Calculated properties

With r2SCAN meta-GGA, we obtain for the (010) surface of Ti2Ni (Cmcm) (8.6 Å film) a density of electronic states g(E) within roughly 0.2 eV on either side of the Fermi level of 1.235 states/eV per atom.
With HSE06 hybrid DFT, we obtain for a neutral Ar interstitial defect (Ar_i) in MgIn9Ga2 (#123) (24-atom supercell) a density of electronic states g(E) within roughly 0.4 eV on either side of the Fermi level of 0.349 states/eV per atom.
With r2SCAN meta-GGA, we obtain for Ga4PSb3 (#215) an empirical Vickers hardness estimate of 5.766 GPa, a polycrystalline longitudinal sound velocity of 4.575 km/s, a polycrystalline shear wave velocity of 2.687 km/s and a Θ_D (elastic) of 297.4 K.
Calculations on the (100) surface of HfTaAu (P4/nmm) (5.1 Å film) with r2SCAN meta-GGA yield a work function of 3.81 eV.
With GGA-PBEsol, we obtain for a neutral Co vacancy (8-fold site) in CrCo4Ga3 (P4/mmm) (32-atom cell) a density of electronic states g(E) within roughly 0.4 eV on either side of the Fermi level of 0.726 states/eV per atom, a spin polarization ratio near the Fermi energy of 40.02 %, a total magnetic moment per cell of 13.8 Bohr magnetons and a maximum spin magnetic moment on a single atom of 1.422 Bohr magnetons.
With HSEsol, we obtain for an atomically thin sheet of Sn3O4 (#14) (1 monolayer) a calculated direct gap E_g,dir of 3.662 eV.
Calculations on the (110) surface of Ba4Mg3Ag (P4/mmm) (8.9 Å film) with r2SCAN meta-GGA yield a work function of 2.51 eV.
Calculations on Cd substituting for Al in Pt5AlSi (P4/mmm) (1 in 4) with GGA-PBEsol (remark: doubtful) yield a ΔE_sub of 2.18 eV.
With DFT-LDA, we obtain for a neutral Fe vacancy defect (Vac_Fe) (13-fold site) in Fe6Ge2P (#189) (27-atom supercell) a density of electronic states g(E) within roughly 0.4 eV on either side of the Fermi level of 0.742 states/eV per atom, a spin polarization ratio near the Fermi energy of -69.26 %, a total magnetic moment per cell of 32.55 Bohr magnetons and a maximum spin magnetic moment on a single atom of 2.499 Bohr magnetons.
With B3PW91, we obtain for Zn7S6Se (#44) a calculated maximum gap around the Fermi energy of 3.311 eV and a calculated energy gap between occupied and unoccupied states of 3.311 eV.
Calculations on K2IrO4 (#12) with vdW-DF-cx yield a density of electronic states g(E) within roughly 0.4 eV on either side of the Fermi level of 0.496 states/eV per atom and a spin polarization ratio near the Fermi energy of 44.67 %.
Calculations on the (010) surface of Pd6Cu5Ge (#65) (film thickness 6.3 Å) with HSE06 hybrid DFT yield a work function of 4.73 eV.
Calculations on the (010) surface of AgCdInSe3 (Cm) (4.3 Å film) with GGA-PBEsol yield an EA of 4.03 eV.
Calculations on the (11-20) surface of La3GeS2 (P-3m1) (8.5 Å film) with DFT-LDA (remark: doubtful: it includes the strain energy of another functional's geometry) yield an E_surf of 1.19 J/m^2.
Calculations on Ni2HfGe2 (#129) with DFT-LDA yield a density of electronic states g(E) within roughly 0.4 eV on either side of the Fermi level of 0.468 states/eV per atom.
With GGA-PBEsol, we obtain for the (110) surface of FeCo2 (#12) (film thickness 10.2 Å) (remark: doubtful) a spin polarization ratio near the Fermi energy of -62.46 %.